Simulation summary

## amorphous La2O3, reaction La-O + HBr → La-Br + H-O of one molecule with one La-O bond, mean over 3 typical bonds
rev-vdW-DF2 on r2SCAN+rVV10 geometries results
remark: the same calculation in r2SCAN+rVV10 missed its lab check on reaction energies; a learned potential made the glass; the search is unsure in glasses with a metal; at some sites the attacked bond doesn't fully break; at some sites it includes a lasting rearrangement of the glass
reaction energy (from the free gas and the empty glass, negative if favourable): -0.92 eV

## LaCu2Si2 in I4/mmm, (001) top surface, current in that plane and perpendicular to [100], single crystal with fully diffuse surfaces
r2SCAN + a Boltzmann size-effect model results
remark: not checked against measurements; its bulk resistivity comes from a calculation that missed its lab check
thin-film resistivity at 295 K (5 nm thick): 23.1 μΩ cm
thin-film resistivity at 295 K (10 nm thick): 18.6 μΩ cm
thin-film resistivity at 295 K (20 nm thick): 16.0 μΩ cm

## ruthenium interstitial in amorphous As₂Se₃, charge 0, mean over cells' lowest sites
r2SCAN meta-GGA results
remark: not checked against measurements; a learned potential made the glass; the guest binds to a flaw of the glass in some cells
solution energy (against bulk Ru): -0.37 eV
solution energy (against a free Ru atom): -6.64 eV

## amorphous indium gallium zinc oxide with an atomic ratio of In:Ga:Zn = 2:3:1, O atom (bonded to 2 Ga and 1 Zn; 3.93 Å from the defect) at interstitial H (charge -1; as a hydroxyl; nearest metals Ga at 2.6 Å, Ga at 2.6 Å, Ga at 2.8 Å, Ga at 3.4 Å and Zn at 3.4 Å)
HSE06 on r2SCAN geometries results
remark: such values missed their lab check; a learned potential made the glass; it may ionize in a larger cell; metals trap two of the electrons, and in HSE06 such forms are almost never as stable as charge +1; the sign means little, as η is near 1
quadrupole coupling C_Q of ¹⁷O: 4.48 MHz

## HfO₂/SiO₂/(110) Si heterostructure, O vacancy (charge +2; 1.5 Å into the amorphous HfO2 from the SiO2/HfO2 interface nearest the channel's upper face; nearest its centre are Hf at 2.1 Å, O at 2.1 Å and Hf at 2.2 Å) in a stack
PBEsol on HSE06 geometries results
remark: atoms' shifts narrowly missed their lab check; one small model of the interface
initial-state Si 2p binding-energy shift caused by the defect (one atom 3.5 Å from the defect's centre): 0.39 eV
initial-state O 1s binding-energy shift caused by the defect (one atom 3.6 Å from the defect's centre): 0.37 eV
initial-state Si 2p binding-energy shift caused by the defect (one atom 3.7 Å from the defect's centre): 0.81 eV
initial-state Hf 4f binding-energy shift caused by the defect (one atom 3.8 Å from the defect's centre): 0.42 eV
initial-state Hf 4f binding-energy shift caused by the defect (one atom 3.9 Å from the defect's centre): 0.34 eV

## NaCl-type AlN with 25% Mg and 8.33% W substitution on the cation sublattice, stress-free, one quasi-random Al32Mg12W4N48 cell
r2SCAN+rVV10 results
remark: not checked against measurements
lattice constant a: 4.138 Å

## amorphous indium gallium zinc oxide with an atomic ratio of In:Ga:Zn = 2:1:2, O atom (bonded to 1 In, 1 Ga and 1 Zn; to 2 In, 1 Ga and 1 Zn without the defect; 3.30 Å from the defect) at interstitial H (charge -1; as a hydroxyl; nearest metals Zn at 2.3 Å, Zn at 2.4 Å, In at 2.4 Å, Zn at 2.5 Å and Ga at 3.3 Å)
r2SCAN meta-GGA results
remark: such values missed their lab check; a learned potential made the glass; it may ionize in a larger cell; metals trap two of the electrons, and in HSE06 such forms are almost never as stable as charge +1
quadrupole coupling C_Q of ¹⁷O: 2.80 MHz
field-gradient asymmetry η: 0.13

## zinc-blende gallium monoarsenide in F4̄3m, Irᵢ, charge -1, atom: Ga with 1 Ir at 2.38 Å and 4 As at 2.38 to 2.79 Å, 2.4 Å from the defect
r2SCAN ΔSCF results
remark: such values missed their lab check, which had only other elements; one k-point can split like atoms by about 0.3 eV
core-level Ga 2p binding-energy shift (relative to the perfect crystal): -0.62 eV
initial-state part of the Ga 2p shift (relative to the perfect crystal): -0.51 eV
final-state (screening) part of the Ga 2p shift (relative to the perfect crystal): -0.11 eV

## Pb2ZrTiO6 in R3m, Fe on Pb's site, on the 3a site with 9 O neighbours at a mean 2.77 Å
r2SCAN meta-GGA results
distance from the Fe atom to its nearest neighbour, O (charge 0): 1.99 Å
displacement of the Fe atom from the lattice site (charge 0): 1.27 Å
distance from the Fe atom to its nearest neighbour, O (charge -1): 2.04 Å
displacement of the Fe atom from the lattice site (charge -1): 1.39 Å
distance from the Fe atom to its nearest neighbour, O (charge -2): 2.02 Å
displacement of the Fe atom from the lattice site (charge -2): 1.50 Å

## alpha-aluminum(III) oxide in R3̄c, Nᵢ, net spin 1 μB at charge +2 and 2 μB at charge +1
HSE06 hybrid DFT results
remark: the same atoms are lower as another defect; one vibration describes it poorly; from an extrapolated curve; such barriers missed their lab check, and real ones can be far lower
classical capture barrier from the configuration-coordinate curves (electron capture at charge +2): 0.00 eV

## MgAl2O4 spinel in Fd-3m, Er on Al's site
DD-RSH-CAM results
remark: this charge state isn't settled
distance from the Er atom to its nearest neighbour, O (charge -1): 2.22 Å
displacement of the Er atom from the lattice site (charge -1): 0.00 Å
distance from the Er atom to its nearest neighbour, O (charge -2): 2.22 Å
displacement of the Er atom from the lattice site (charge -2): 0.26 Å

## Si₂H₆ on the fluorinated rutile SnO₂(110) surface carrying 4.7 terminal and 4.7 bridging F atoms per nm², coverage 0.78 per nm², intact
r2SCAN+rVV10 results
remark: the gap nearly closes, so it's sensitive to the cell and method; at best metastable, as a reacted form is lower in r2SCAN+rVV10; some Bader basins are ill defined
net Bader charge on the adsorbate: 0.12 e

## amorphous HfO₂ with 6.7 OH groups/nm², N atom (in C4H13HfN2O; bonded to 2 C and Hf) of the adsorbed product of the step O-Hf(NMe2)3* + H2O → O-Hf(NMe2)2(OH)* + HNMe2 (earlier: Hf(NMe2)4 binds at O-H and loses NMe2 as HNMe2), coverage 0.84 per nm²
PBEsol ΔSCF on r2SCAN+rVV10 geometries results
remark: its lab check passed, but had no case like this; one small patch, and a learned potential made the glass; the product may have lower forms
core-level N 1s binding energy (from the vacuum level of the adsorbate-free surface, calibrated to one measured line): 402.56 eV

## amorphous In-Zn oxide (In:Zn = 5:1), O atom (bonded to 3 In; 3.03 Å from the defect) at two interstitial H from a split H2 (charge 0; as one H on metal and a hydroxyl; the metals nearest to either H are In at 1.8 Å, Zn at 2.3 Å, Zn at 2.4 Å, In at 2.8 Å and In at 2.8 Å)
r2SCAN meta-GGA results
remark: such values missed their lab check; a learned potential made the glass
quadrupole coupling C_Q of ¹⁷O: 7.94 MHz
field-gradient asymmetry η: 0.31

## clean Al(111) single-crystal surface, ordered monolayer of the phosphonic acid C8H19O3P (R-PO(OH)2 → RPO3* + H2, R = octyl)
rev-vdW-DF2 results
remark: not checked against measurements; a thicker slab binds a little more weakly; a small difference, which magnifies errors; at one density or more, the molecules pull a cation off the surface, and may etch it
reaction energy per added molecule (on going from 4.15 to 4.84 per nm², negative if favourable): -8.5 eV

## beta-trisilicon tetranitride in P6₃/m, Ge_{Si}-Hf_{Si} complex, charge -2, atom: N with 1 Si at 1.65 Å, 1 Hf at 1.92 Å and 1 Ge at 1.93 Å, 1.8 Å from the defect
HSE06 ΔSCF on r2SCAN geometries results
remark: such values missed their lab check
core-level N 1s binding-energy shift (relative to the same site in the perfect crystal): -2.82 eV
core-level N 1s binding-energy shift (relative to the mean over N's sites in the perfect crystal): -2.72 eV

## elementary step *NH → *H + *N on Ir(100)
harmonic transition-state theory on RPBE//rev-vdW-DF2 results
log10 of the forward rate constant in s⁻¹ (200 °C): 3.4
log10 of the forward rate constant in s⁻¹ (300 °C): 5.1
log10 of the forward rate constant in s⁻¹ (400 °C): 6.3
log10 of the backward rate constant in s⁻¹ (300 °C, per site at unit coverages): 5.8

## AuAl₂ (gold dialuminide) in Fm3̄m, freestanding 1.7-nm-thick (100)-oriented thin film, 11 atomic layers, both faces Al-terminated
r2SCAN meta-GGA results
remark: this method missed its lab check on elements' work functions
work function: 4.40 eV

## MoO₂Cl₂* dissociation to MoOCl₂* + O* on Al/Mo(110) with 14.3 Al atoms/nm², 1.12 nm² cell
harmonic transition-state theory on optB88-vdW//rev-vdW-DF2 results
remark: the same calculation in rev-vdW-DF2 missed its lab check on clean surfaces' barriers; may be too fast, as any rise to the separated fragments isn't counted
log10 of the reaction probability per collision from the gas (300 °C): 0.0

## Si(111), with one OH on each top Si atom, C atom (in CH3; bonded to 3 H, and to Si of the surface) of reacted InMe3 (split into C2H7InO (with OH from the slab, with no bond to the surface) and CH3 (on Si)), coverage 0.87 per nm²
r2SCAN ΔSCF on r2SCAN+rVV10 geometries results
remark: not checked against measurements; an idealized termination; other products may be lower
core-level C 1s binding-energy shift (relative to C bonded to 3 H and In in gaseous InMe3): -0.89 eV
initial-state part of the C 1s shift (relative to C bonded to 3 H and In in gaseous InMe3): 0.65 eV
final-state (screening) part of the C 1s shift (relative to C bonded to 3 H and In in gaseous InMe3): -1.54 eV

## Aurivillius-phase SrBi2Ta2O9 in Cmc21, Ce on Sr's site
r2SCAN with HSE06 band edges results
remark: less sure for a partly filled d or f shell; the host's gap is unsure; not checked against measurements
transition level above valence band (+2/+1): 2.13 eV
transition level below conduction band (+2/+1): 1.64 eV

## diamond (Fd-3m) with Si_C defects at a concentration of 5.5×10²¹ cm⁻³ (site fraction 3.12%), periodic array of neutral dopants, at the undoped r2SCAN lattice
r2SCAN meta-GGA results
mean linear lattice strain if the cell were freed: 1.695 %
linear lattice strain per dopant density: 3.06 Å³

## Ti₂AlC in P6₃/mmc, vacancy-assisted Li migration, on Al's site, paired with a vacancy of Al
PBEsol on r2SCAN geometries results
remark: not checked against measurements; a structure wasn't relaxed in its final electronic state
solute-vacancy binding energy (positive if they attract): 0.03 eV

## GaP:C (F-43m, N_C = 7.7×10²⁰ cm⁻³, 3.12% of P sites), periodic array of neutral dopants, at the undoped r2SCAN lattice, no spin-orbit coupling
r2SCAN meta-GGA results
remark: not checked against measurements
number of free holes per dopant: 1